{"compound": "melt-quenched amorphous InGaZnO4 (quench rate 270 K/ps)", "system": "Zn atom (bonded to 4 O at 1.94 to 2.03 Å), defect-free, quenched sample 7", "method": "LAK on r2SCAN geometries", "remark": "such values missed their lab check; a learned potential made the glass", "⁶⁷Zn NMR quadrupolar coupling parameter C_Q [MHz]": 27.8}